Calculated properties

Within ωB97M-V//r2SCAN+rVV10, the reaction LaI* + Cl* + HI(g) → LaI2* + HCl(g) at a top La atom (originally bonded to 8 Cl) on (10-10) facet of LaCl$_{3}$ (1.96 nm^2 surface supercell) (remark: not checked against measurements) is found to have a reaction energy of the ligand's uptake of -0.05 eV.